First-principles data

Task: estimate the DFT-r2SCAN result for cubic NbO(110) [Pm3̄m, cubic] (d_slab = 9.9 Å).
Answer: surface energy 2.7 J/m^2

Q: What does DFT-PBEsol give for tetragonal Sn₂IrRhBa(100) [I4̄m2, tetragonal] (d_slab = 6.7 Å)?
A: The surface energy is 1.1 J/m^2.

Q: What does rev-vdW-DF2 give for orthorhombic PtCaSi(010) [Pnma, orthorhombic] (d_slab = 4.3 Å)?
A: The surface energy is 1.1 J/m^2.

Task: estimate the DFT-HSE06 result for the (001) surface of TiPSe [Immm] (12.0 Å film) (remark: doubtful: it includes the strain energy of another functional's geometry).
Answer: surface energy 1.6 J/m^2

Q: What does DFT-PBEsol give for cubic CuAuSi(110) [F4̄3m, cubic] (d_slab = 4.0 Å)?
A: The surface energy is 1.0 J/m^2.

Q: What does DFT-HSE06 give for rhombohedral Al₃Cu(112̄0) [R3̄m, rhombohedral] (d_slab = 7.0 Å) (remark: doubtful: it includes the strain energy of another functional's geometry)?
A: The surface energy is 1.0 J/m^2.

Q: What does DFT (LDA) give for the (001) surface of cotunnite PbCl2 [Pnma] (19.9 Å film) (remark: doubtful: it includes the strain energy of another functional's geometry)?
A: The surface energy is 0.4 J/m^2.

Q: What does DFT-PBEsol give for tetragonal AuFe₂Zr₃(101) [P4/mmm, tetragonal] (d_slab = 5.9 Å)?
A: The surface energy is 2.1 J/m^2.

Q: What does DFT-HSE06 give for trigonal Ga₂CuNi₃Zr₂(112̄0) [P3m1, trigonal] (d_slab = 6.1 Å) (remark: doubtful: it includes the strain energy of another functional's geometry)?
A: The surface energy is 2.0 J/m^2.

Q: What does DFT-HSE06 give for the (010) surface of Cd3Zn2Te5 [Cm] (4.5 Å film)?
A: The surface energy is 0.2 J/m^2.

Task: estimate the DFT-HSE06 result for monoclinic V₂Ba₂O₇(110) [C2/m, monoclinic] (d_slab = 6.2 Å) (remark: doubtful: the cells may differ in a second way, such as a distortion that only some of them made, so their differences needn't come from the stated change).
Answer: surface energy 0.5 J/m^2

Task: estimate the MACE-MPA-0 (machine-learned potential) result for monoclinic In₄Ni₃(001) [C2/m, monoclinic] (d_slab = 14.7 Å).
Answer: surface energy 0.9 J/m^2